HSE06 run on tetragonal Co2ZnAl3 (101) surface (P4/mmm), film 10.9 angstroms in thickness finished: density of states within about 0.2 eV of the Fermi energy = 0.268 states/eV per atom, DOS spin polarization near E_F = -7.85 %, largest atomic spin magnetic moment = 1.672 Bohr magnetons